Simulation summary

Calculations on RaSiI<sub>6</sub> in C2/c with r²SCAN+rVV10 yield a ρ<sub>calc</sub> of 5.64 g/cm3, an energy relative to competing phases of 162 meV/atom and a cohesive energy of the solid of 2.76 eV per atom.